Computed values

* ScMo2 [Fd-3m]: DFT (r2SCAN) states at the Fermi level per eV per atom of its element (Sc 3d) 0.97, states at the Fermi level per eV per atom of its element (Mo 4d) 0.81
* CuCr2(P2O7)2 [No. 14]: hybrid DFT (HSE06) sizes of the largest moments within atomic spheres (Cr) 2.42 μB, sizes of the largest moments within atomic spheres (Cu) 0.77 μB